{"formula": "Ba4O3", "sg": "R-3m, No. 166", "case": "partner: Ni(111)", "xc": "DFT-PBEsol", "DFT-PBEsol W_adh for the interface with Ni(111) [J/m2]": 2.40}